We ran r²SCAN on the (013) surface of MnPd2 [Pnma] and found that its electron work function is 4.6 eV. We ran r²SCAN on the (021) facet of Ca₃Ag₂Sn₃ [#63] and found that its electron work function is 2.8 eV. We ran r²SCAN on the (20-21) surface of ScHf3N2 [P-3m1] and found that its electron work function is 3.8 eV. We ran r²SCAN on the (221) facet of Fe₃Ge [#221] and found that its electron work function is 4.3 eV.